Simulation summary

crystal  space group  system  theory  lowest Γ-point phonon frequency excluding acoustic modes (imaginary reported as negative) [cm⁻¹]
MgCoGe  P4/nmm  +1.5% biaxial strain in (001), no Poisson relaxation  PET-OMAD-S (machine-learned potential)  137.6